With r²SCAN+rVV10, we obtain for ErGdO2Br2 (P4mm) a heat of formation of -3.26 eV atom⁻¹.
With r²SCAN+U, we obtain for WCaBaF7 (P21/c) a heat of formation of -3.53 eV atom⁻¹.